crystal; symmetry; method; density of states within about 0.4 eV of the Fermi level [states/eV per atom]; energy of mixing from Ag3Sn and Ag3Sb in the Pmmn structure [meV/atom]
Ag12Sn3Sb; Fmm2; r2SCAN; 0.246; -0.075